Formula, Symmetry, Functional, Electron occupation of the 4d subshell per ruthenium atom, Occupied Ru 4d band center relative to the Fermi level [eV], Electron occupation of the 5d subshell per gold atom, Occupied Au 5d band center relative to the Fermi level [eV], Electron occupation of the 3d subshell per zinc atom, Occupied Zn 3d band center relative to the Fermi level [eV]
orthorhombic Zn₆Au₅Ru, #65, DFT (r2SCAN), 8.0, -1.91, 9.8, -5.29, 10, -7.82